DFT results

Ca2Rh5ZnAs2 (P4/mbm)
functional: r²SCAN
permittivity at 633 nm (ε1): -2.7
permittivity at 633 nm (ε2): 20